First-principles data

Calculations on trigonal GaAlP2 (P3m1, No. 156) with PBE yield a volume per atom of 20.9 Å³/atom.
With revTPSS, we obtain for tetragonal Ag2Hf2O5 (P4/mmm, No. 123) (remark: doubtful: it includes the strain energy of another functional's geometry) an enthalpy of formation of -2.05 eV atom⁻¹.
With PBE, we obtain for orthorhombic NbWO4 (Cmmm, No. 65) (at 4 GPa) a cell length a of 6.991 angstrom, a b-axis lattice constant of 7.053 angstrom, a cell length c of 2.776 angstrom, a ρ_calc of 8.267 g cm⁻³, an average nearest-neighbor distance of 1.994 angstrom and a shortest center-to-vertex distance in the W coordination polyhedron of 1.959 angstrom.
With PBE, we obtain for thiospinel CuTi2S4 (Fd-3m) (remark: doubtful) a density of states within about 0.4 eV of the Fermi energy of 0.479 states/eV per atom.
With LDA, we obtain for orthorhombic Ni5Al3 (Cmmm, No. 65) (-3% biaxial strain in the (001) plane, other dimensions held) (remark: doubtful: the k-mesh, or the interpolation on it, may be too coarse) a density of states within about 0.2 eV of the Fermi energy of 0.441 states/eV per atom.
In the lab, CdTe (F-43m) at ambient pressure shows a band gap of 1.5 eV (bulk). Calculations on zinc-blende CdTe (F-43m) (at 3 GPa) with PBE0@PBE yield a computed min. direct gap of 2.130 eV.
Calculations on tetragonal Na2TaNbO6 (P4/mmm, No. 123) with PBE (remark: doubtful) yield a me* of 0.40 mₑ.
As measured, ZnS (phase not stated) has a static permittivity of 8.3 (bulk value). With PBE, we obtain for hexagonal ZnS (started as wurtzite) a static dielectric constant κ of 9.2.
Calculations on hexagonal WBiI (P-6m2, No. 187) with r2SCAN yield a density of states within about 0.2 eV of the Fermi energy of 0.930 states/eV per atom.
With PBEsol, we obtain for ScCu2InO4 (C2/m) (-4.5% biaxial strain in the (010) plane, other dimensions held) a computed min. direct gap of 1.623 eV.
Calculations on orthorhombic In2B4Sb3P3 (Amm2, No. 38) with PBE+D3(BJ) yield a ρ_calc of 5.040 g cm⁻³, an average nearest-neighbor distance of 2.112 angstrom, a cell length a of 5.840 angstrom, a b-axis lattice constant of 3.257 angstrom, a cell length c of 25.33 angstrom and a mean radius of the first coordination shell around the antimony site of 2.183 angstrom.
Calculations on pyrochlore Sb2Pb2O7 (+2% uniaxial strain along [110]) with PET-OMAD-S (machine-learned potential) yield an energy relative to the unstrained structure of 2.925 meV/atom and a σ (uniaxial, tension positive) of 3.292 GPa.